Computed values

LDA gives CaVAsO$_6$ (space group Cm, #8) (+1% biaxial strain in (001), no Poisson relaxation) (remark: doubtful) a directionally averaged hole effective mass (harmonic mean) of 6.503 m_0.

GW (G₀W₀@PBE) predicts that Sc$_2$Ge$_2$Te$_5$ (space group P-3m1, #164) (under 6 GPa pressure) has a calculated minimum direct band gap of 0.580 eV.

LDA predicts that InBN$_2$ (space group P3m1, #156) has a lowest optical-branch frequency at the BZ center (negative for an imaginary mode) of 183.0 1/cm.

LDA predicts that a nanosheet of GeS (-1.2% in-plane uniaxial strain perpendicular to the shortest lattice vector) has an E$_{strained}$ − E$_{unstrained}$ of 0.179 meV atom⁻¹ and a σ$_{2D}$ (uniaxial, tensile positive) of -0.124 N/m.